According to r²SCAN+U, BaLaCuTiO6 [#123] has a formation energy of -2.87 eV per atom.
At the r2SCAN level, Ca2PdC6 [#166] shows a formation energy of -0.20 eV per atom.